| formula | space group | method | ρ_calc [g cm⁻³] | energy above the convex hull of competing phases [meV/atom] | cohesive energy per atom [eV per atom] | DOS(E_F) [per eV per atom] |
|---|---|---|---|---|---|---|
| hexagonal LuFe₆Ge₆ | P6/mmm | PBE | 8.67 | -36 | 4.58 | 0.81 |